Calculated properties

Q: What does r2SCAN give for the Sc-Mg-Ga compound Sc2MgGa2 [P4/mbm]?
A: The energy of the cheapest swap of two unlike atoms is 0.90 eV.

Task: estimate the r2SCAN result for the potassium calcium arsenide KCaAs [P4/nmm] (elements: metals).
Answer: energy of the cheapest swap of two unlike atoms 1.65 eV

Q: What does r2SCAN give for FeGe (iron germanide) [Pnma] (remark: another defect is cheaper)?
A: The energy of the cheapest swap of two unlike atoms is 2.06 eV.

Q: What does r2SCAN give for the Zr-Au-Bi compound Zr6AuBi2 [P-62m]?
A: The energy of the cheapest swap of two unlike atoms is 1.14 eV.

Task: estimate the r2SCAN+rVV10 result for Cu2CdSiTe2Se2 [Fmm2].
Answer: energy of the cheapest swap of two unlike atoms 0.34 eV

Task: estimate the r2SCAN result for Ba3ZnNb2O9 (barium zinc niobate) [P-3m1].
Answer: energy of the cheapest swap of two unlike atoms 1.20 eV

Q: What does r2SCAN+rVV10 give for CuGaSe4Si [I-4]?
A: The energy of the cheapest swap of two unlike atoms is 0.44 eV.

Q: What does r2SCAN give for Ag2GeMgS4 [I-4]?
A: The energy of the cheapest swap of two unlike atoms is 0.36 eV.